Compound  Symmetry  Case  Method  Result  observed
YRu2RhB  P4/mmm, #123  -  GGA-PBEsol  theoretical density 9.41 g cm⁻³; N(EF) 0.64 per eV per atom  -
hexagonal Ge2Sb2Te5  P-3m1, #164  -  r²SCAN+D4  hyperbolic bandwidth 0.00 eV; C* value in CIELAB colour space 1; L* 87; a* value -1; b* value -1; quasi-static Q_LSPR (−ε1/ε2) at 633 nm 0.00  -
LaNiGe  P63/mmc  -  PBEsol, harmonic  minimum PBEsol ω_opt at Γ (< 0 if imaginary) 75 1/cm; ω_max(Γ) (PBEsol, no NAC) 243 1/cm; PBEsol-calculated frequency of the lowest-lying cell-doubling phonon (negative for an unstable mode) 42 1/cm; most negative phonon frequency (PBEsol, 0 if no imaginary modes) 0 1/cm; maximum phonon frequency (PBEsol) 246 1/cm; mean vibrational frequency calculated with the PBEsol functional 131 1/cm  -
SrAl2Si2  P-3m1, #164  -  r²SCAN  maximum zone-center phonon frequency without the nonanalytic correction 371 1/cm; minimum optical vibrational frequency 112 1/cm; frequency ω for in-phase motion of strontium and its periodic copies 109 1/cm  -
Al2TaO4(PO4)  I-4, #82  -  r²SCAN+rVV10  atomic volume 18.6 Å^3/atom  -
Ag5Sn  R32, #155  -  r²SCAN  bulk modulus B0 94 GPa  -
Rb2GeF6  P63mc, #186  -  r²SCAN  theoretical density 4.05 g cm⁻³; energy relative to competing phases -63 meV/atom; E_coh 4.19 eV atom⁻¹  -
NbMoO5(OH)  P21, #4  -  DD-r²SCANH with spin-orbit coupling  computed band gap 4.41 eV  -
PbFCl-type CaHCl  -  -  HSE  computed minimum direct band gap 5.03 eV; theoretical density 2.51 g cm⁻³; energy relative to competing phases -16 meV/atom  density 2.45 g/cm³ (PbClF type, 298 K)
Ca2Pd2Au  Immm, #71  -  r²SCAN  enthalpy of formation -0.76 eV atom⁻¹  -
Bi3O2S2Cl  I4mm, #107  -  evGW0 from PBE  minimum direct band gap (evGW0) 1.15 eV  -
ZrTe2Br5  C2/m, #12  -  r²SCAN  mean Te 3d5/2 core-level shift due to screening 0.83 eV  -
CdZnO2  I-42d, #122  -  HSE  enthalpy of formation -1.26 eV atom⁻¹  -
Na3VOS3  R3m, #160  -  HSE  computed minimum direct band gap 2.00 eV  -
LiInI  P4/nmm, #129  -  r²SCAN+rVV10  transparency bandwidth above the lowest plasmon energy 0.00 eV; hyperbolic bandwidth 1.19 eV; C* value in CIELAB colour space 9; L* 76; a* value 0.00; b* value -9  -
CsRbPd2Te4  C2221, #20  -  HSE  computed band gap 1.21 eV  -
KLiO  P4/nmm, #129  -  r²SCAN+U  enthalpy of formation -1.48 eV atom⁻¹  -
spinel Lu2MgSe4  -  -  r²SCAN, of the electrons alone, at long wavelengths  double refraction 0.000; index of refraction (n) 2.389  -
BiVO4  Pmn21, #31  -  at 0 K, PBEsol  maximum rij^S 14.82 pm/V; max. n³r^S 179.9 pm/V; maximum clamped EO figure of merit n³r/εr (εr in the field direction) 5.61 pm/V  -
MgPd(SO4)2  P21/c, #14  -  r²SCAN  enthalpy of formation -1.56 eV atom⁻¹  -
RbBeAs  P63/mmc  -  HSE  computed band gap 1.45 eV  -
ZnInAlS3  R3m, #160  -  r²SCAN  enthalpy of formation -0.87 eV atom⁻¹  -
SbOBr  C2/m, #12  -  HSE  computed minimum direct band gap 2.86 eV  -
AgLuS2  P-3m1, #164  -  r²SCAN  theoretical density 6.97 g cm⁻³; energy relative to competing phases 25 meV/atom; E_coh 4.76 eV atom⁻¹  -
CsNbS2  P63/mmc, #194  -  r²SCAN  enthalpy of formation -1.27 eV atom⁻¹  -
BiBr3  R-3  -  the Bethe-Salpeter equation (on r²SCAN's bands)  BSE binding energy of the lowest singlet exciton 0.453 eV; ΔEST 299.2 meV  -
LiCaAs  Pnma, #62  -  r²SCAN  conduction-band effective mass 0.60 mₑ  -
CeTiO4  P21/c, #14  -  r²SCAN  bulk modulus B0 165 GPa  -
RbGeI3  P212121, #19  -  HSE  computed minimum direct band gap 2.93 eV; computed band gap including spin-orbit coupling 2.66 eV  -
NaBi2InO6  P3, #143  temperature: 300  Boltzmann equation in PET-MAD, on a structure that the potential relaxed and DFT didn't  coherence fraction κC/κL at 300 K (MLIP, BTE) 24 %; proportion of heat-carrying phonon scattering due to 4-phonon interactions at 300 K (Peierls-Boltzmann equation, machine-learning force field) 7 %; Λ50 at 300 K (phonon BTE, MLIP) 29.2 nm  -
SbBr3  P63/mmc, #194  -  r²SCAN+D4, averaged at 300 K  average effective mass of holes 0.98 mₑ  -
CNOF5  P1  -  G₀W₀@r²SCAN, before the exciton  computed G₀W₀ quasiparticle gap (excitonic effects neglected) 9.37 eV  -